Relaxed structures from a DFT study of these cases:
- the reaction Cu* + PF3(g) → Cu(PF3)* at a top Cu atom (originally bonded to 4 Cl) on CuCl2(001)
- the reaction Cu(PF3)* + 2 Cl* → Cu vacancy + CuCl2(PF3)(g) at a top Cu atom (originally bonded to 4 Cl) on CuCl2(001)
- the reaction Cu* + 2 Cl* → Cu vacancy + CuCl2(g) at a top Cu atom (originally bonded to 4 Cl) on CuCl2(001)
- the reaction Cu* + 2 Cl* + PF3(g) → Cu vacancy + CuCl2(PF3)(g) at a top Cu atom (originally bonded to 4 Cl) on CuCl2(001)
- the etch reaction CuCl2(s) + PF3(g) → CuCl2(PF3)(g) of bulk CuCl2 (C2/m)
- a top Cu atom (originally bonded to 4 Cl) carrying 1 PF3 on CuCl2(001)

They can include metastable forms and reference structures, such as a clean host or a free molecule. Learned potentials proposed many of the starting structures, and made any amorphous part.

A slab (60 Cl, 30 Cu, 3 F and 1 P atoms, net moment 28 μB), relaxed in r2SCAN+rVV10 with the first 30 atoms held:
94
Lattice="13.0369 0 0 -2.5868 12.7777 0 0 0 27.5" pbc="T T F"
Cl 9.778 0.508 6
Cl 6.129 1.36 6
Cl 2.48 2.212 6.001
Cl 11.868 3.064 6
Cl 8.219 3.916 6
Cl 4.57 4.767 6.001
Cl 0.921 5.619 6
Cl 10.309 6.471 6
Cl 6.66 7.323 6.001
Cl 3.011 8.175 6
Cl -0.638 9.027 6
Cl 8.75 9.879 6
Cl 5.101 10.73 6
Cl 1.452 11.582 6
Cl -2.197 12.434 6.001
Cu 4.473 0.582 7.36
Cu 0.824 1.434 7.36
Cu 10.212 2.286 7.36
Cu 6.563 3.138 7.36
Cu 2.914 3.989 7.36
Cu -0.735 4.841 7.36
Cu 8.653 5.693 7.36
Cu 5.004 6.545 7.36
Cu 1.355 7.397 7.36
Cu 10.743 8.249 7.36
Cu 7.094 9.1 7.36
Cu 3.445 9.952 7.36
Cu -0.204 10.804 7.36
Cu 9.184 11.656 7.36
Cu 5.535 12.508 7.36
Cl 12.205 0.657 8.719
Cl 8.556 1.508 8.718
Cl 4.905 2.359 8.718
Cl 1.257 3.211 8.72
Cl 10.645 4.064 8.718
Cl 6.996 4.914 8.717
Cl 3.345 5.767 8.715
Cl -0.301 6.618 8.718
Cl 9.088 7.472 8.717
Cl 5.449 8.313 8.726
Cl 1.79 9.173 8.719
Cl -1.86 10.028 8.718
Cl 7.527 10.881 8.715
Cl 3.88 11.729 8.719
Cl 0.23 12.582 8.719
Cl 4.861 0.255 11.74
Cl 1.2 1.126 11.71
Cl 10.586 1.988 11.724
Cl 6.956 2.789 11.733
Cl 3.285 3.675 11.738
Cl -0.372 4.533 11.725
Cl 8.955 5.445 11.731
Cl 1.756 7.062 11.745
Cl 11.165 7.931 11.732
Cl 0.194 10.489 11.74
Cl 9.567 11.355 11.736
Cl 5.942 12.182 11.747
Cl 5.401 6.096 11.814
Cl 7.616 8.799 11.809
Cl 3.854 9.618 11.771
Cu 7.172 4.73 12.947
Cu 9.302 7.336 12.946
Cu 12.599 0.351 13.07
Cu 8.903 1.229 13.062
Cu 5.329 2.002 13.117
Cu 1.635 2.884 13.071
Cu 10.988 3.781 13.071
Cu 3.745 5.432 13.104
Cu 0.04 6.337 13.059
Cu 2.219 8.833 13.107
Cu -1.428 9.684 13.116
Cu 7.934 10.553 13.101
Cu 4.3 11.373 13.11
Cu 0.655 12.234 13.119
Cl 7.283 0.411 14.448
Cl 0.013 2.096 14.448
Cl 9.379 2.969 14.45
Cl 2.093 4.636 14.435
Cl 11.467 5.522 14.446
Cl 0.52 8.084 14.448
Cl 8.386 12.332 14.434
Cl 3.649 1.25 14.462
Cl 5.747 3.791 14.469
Cl 7.824 6.372 14.514
Cl 9.939 8.919 14.468
Cl 2.638 10.611 14.481
Cl -1.021 11.479 14.462
Cl 4.044 7.126 14.571
Cl 6.328 9.923 14.565
Cu 6.124 7.759 15.183
P 6.167 7.724 17.374
F 5.932 6.376 18.105
F 7.454 8.191 18.102
F 5.121 8.602 18.109

A slab (60 Cl, 30 Cu, 3 F and 1 P atoms, net moment 28 μB), relaxed in r2SCAN+rVV10 with the first 30 atoms held:
94
Lattice="13.0369 0 0 -2.5868 12.7777 0 0 0 27.5" pbc="T T F"
Cl 9.778 0.508 6
Cl 6.129 1.36 6
Cl 2.48 2.212 6.001
Cl 11.868 3.064 6
Cl 8.219 3.916 6
Cl 4.57 4.767 6.001
Cl 0.921 5.619 6
Cl 10.309 6.471 6
Cl 6.66 7.323 6.001
Cl 3.011 8.175 6
Cl -0.638 9.027 6
Cl 8.75 9.879 6
Cl 5.101 10.73 6
Cl 1.452 11.582 6
Cl -2.197 12.434 6.001
Cu 4.473 0.582 7.36
Cu 0.824 1.434 7.36
Cu 10.212 2.286 7.36
Cu 6.563 3.138 7.36
Cu 2.914 3.989 7.36
Cu -0.735 4.841 7.36
Cu 8.653 5.693 7.36
Cu 5.004 6.545 7.36
Cu 1.355 7.397 7.36
Cu 10.743 8.249 7.36
Cu 7.094 9.1 7.36
Cu 3.445 9.952 7.36
Cu -0.204 10.804 7.36
Cu 9.184 11.656 7.36
Cu 5.535 12.508 7.36
Cl 12.207 0.656 8.72
Cl 8.554 1.508 8.717
Cl 4.906 2.357 8.72
Cl 1.257 3.21 8.719
Cl 10.645 4.063 8.717
Cl 6.997 4.913 8.717
Cl 3.344 5.767 8.713
Cl -0.303 6.62 8.717
Cl 9.088 7.472 8.717
Cl 5.448 8.314 8.725
Cl 1.789 9.175 8.719
Cl -1.857 10.028 8.72
Cl 7.527 10.882 8.714
Cl 3.879 11.729 8.719
Cl 0.232 12.58 8.722
Cl 1.228 1.103 11.707
Cl 10.593 1.988 11.704
Cl 3.289 3.676 11.733
Cl -0.371 4.529 11.705
Cl 9.009 5.403 11.739
Cl 1.744 7.057 11.709
Cl 9.557 11.35 11.737
Cl 5.941 12.197 11.711
Cl 4.888 0.233 11.776
Cl 6.948 2.822 11.762
Cl 5.39 6.113 11.82
Cl 11.129 7.936 11.763
Cl 7.589 8.818 11.836
Cl 3.851 9.622 11.762
Cl 0.221 10.468 11.777
Cu 8.912 1.238 13.041
Cu 10.957 3.806 13.038
Cu 7.218 4.75 13.017
Cu 0.046 6.319 13.046
Cu 9.304 7.281 13.024
Cu 2.174 8.832 13.036
Cu 4.281 11.424 13.033
Cu 12.586 0.362 13.05
Cu 5.316 2.038 13.127
Cu 1.626 2.898 13.051
Cu 3.761 5.432 13.118
Cu -1.455 9.683 13.134
Cu 7.945 10.544 13.129
Cu 0.567 12.308 13.064
Cl 7.297 0.383 14.429
Cl 0.012 2.099 14.426
Cl 9.397 2.944 14.448
Cl 2.079 4.641 14.42
Cl 11.496 5.509 14.444
Cl 0.551 8.075 14.433
Cl 8.385 12.343 14.424
Cl 3.641 1.246 14.466
Cl 5.728 3.787 14.501
Cl 7.839 6.36 14.487
Cl 9.947 8.935 14.507
Cl -1.017 11.487 14.466
Cl 2.753 10.519 14.557
Cl 4.12 7.027 14.704
Cl 6.465 9.875 14.707
Cu 4.464 9.129 15.409
P 4.541 9.133 17.571
F 5.833 9.659 18.24
F 4.41 7.765 18.281
F 3.484 9.944 18.363

A slab (60 Cl, 30 Cu, 3 F and 1 P atoms, net moment 30 μB), relaxed in r2SCAN+rVV10 with the first 30 atoms held:
94
Lattice="13.0369 0 0 -2.5868 12.7777 0 0 0 27.5" pbc="T T F"
Cl 9.778 0.508 6
Cl 6.129 1.36 6
Cl 2.48 2.212 6.001
Cl 11.868 3.064 6
Cl 8.219 3.916 6
Cl 4.57 4.767 6.001
Cl 0.921 5.619 6
Cl 10.309 6.471 6
Cl 6.66 7.323 6.001
Cl 3.011 8.175 6
Cl -0.638 9.027 6
Cl 8.75 9.879 6
Cl 5.101 10.73 6
Cl 1.452 11.582 6
Cl -2.197 12.434 6.001
Cu 4.473 0.582 7.36
Cu 0.824 1.434 7.36
Cu 10.212 2.286 7.36
Cu 6.563 3.138 7.36
Cu 2.914 3.989 7.36
Cu -0.735 4.841 7.36
Cu 8.653 5.693 7.36
Cu 5.004 6.545 7.36
Cu 1.355 7.397 7.36
Cu 10.743 8.249 7.36
Cu 7.094 9.1 7.36
Cu 3.445 9.952 7.36
Cu -0.204 10.804 7.36
Cu 9.184 11.656 7.36
Cu 5.535 12.508 7.36
Cl 12.206 0.65 8.722
Cl 8.562 1.502 8.722
Cl 4.905 2.361 8.714
Cl 1.252 3.213 8.714
Cl 10.645 4.063 8.719
Cl 7.003 4.911 8.715
Cl 3.341 5.772 8.71
Cl -0.305 6.623 8.716
Cl 9.086 7.475 8.719
Cl 5.447 8.316 8.727
Cl 1.787 9.177 8.715
Cl -1.86 10.028 8.719
Cl 7.535 10.868 8.73
Cl 3.883 11.731 8.719
Cl 0.228 12.584 8.717
Cl 4.785 0.299 11.722
Cl 1.127 1.145 11.734
Cl 6.961 2.763 11.708
Cl 3.255 3.683 11.671
Cl -0.42 4.61 11.711
Cl 8.937 5.504 11.736
Cl 5.467 6.06 11.687
Cl 1.705 7.161 11.707
Cl 3.749 9.771 11.747
Cl 10.553 2.027 11.766
Cl 11.027 8.04 11.757
Cl 0.077 10.56 11.753
Cl 5.923 12.221 11.847
Cl 9.418 11.342 11.923
Cl 7.176 8.809 12.446
Cu 7.126 4.765 12.88
Cu 5.238 2.085 13.047
Cu 1.614 2.961 13.043
Cu 3.736 5.515 12.974
Cu 12.544 0.433 13.15
Cu 8.831 1.326 13.092
Cu 11.003 3.808 13.108
Cu 0.081 6.354 13.086
Cu 2.17 8.914 13.105
Cu -1.54 9.783 13.147
Cu 4.162 11.521 13.108
Cu 0.55 12.322 13.105
Cu 9.472 7.199 13.159
Cu 7.783 10.766 13.422
Cl 4.066 7.323 14.347
Cl 3.577 1.345 14.431
Cl -0.019 2.252 14.45
Cl 5.673 3.88 14.384
Cl 2.062 4.772 14.359
Cl 11.437 5.601 14.449
Cl 0.495 8.136 14.442
Cl 7.175 0.547 14.465
Cl 9.337 3.065 14.465
Cu 6.374 8.12 14.485
Cl 2.531 10.717 14.48
Cl -1.082 11.552 14.505
Cl 7.886 6.304 14.605
Cl 9.941 8.916 14.593
Cl 8.39 12.559 14.639
Cl 6.174 10.334 15.024
P 5.968 7.689 16.661
F 5.663 6.234 17.066
F 4.795 8.435 17.322
F 7.11 8.023 17.647

A molecule (2 Cl, 1 Cu, 3 F and 1 P atoms, net moment 1 μB), relaxed in r2SCAN+rVV10:
7
pbc="F F F"
Cu 1.402 -0.012 -0.236
Cl 2.527 -0.152 1.51
Cl 1.08 0.132 -2.318
P -0.73 0.003 0.185
F -1.496 1.24 -0.315
F -1.244 -0.078 1.637
F -1.539 -1.134 -0.463
